DFT results

* YRu2Ga2B (space group P4/mmm), B_Ga^{0} defect, 24 atoms/cell: r²SCAN+D3(BJ)+SOC density of states within about 0.4 eV of the Fermi level 0.317 states/eV per atom
* MgHfZn11 (space group P-1), Cd_Zn defect (site 5 of 7), 1 of 22 replaced: r2SCAN density of states within about 0.4 eV of the Fermi level 0.221 states/eV per atom